Simulation summary

| Crystal | Symmetry | Method | Calculated electronic band gap [eV] |
|---|---|---|---|
| SnIn4O7 | Pmn21 | HSE06 hybrid DFT | 2.05 |
| α-Zn2V2O7 | C2/c | DD-RSH-CAM with spin-orbit coupling | 5.81 |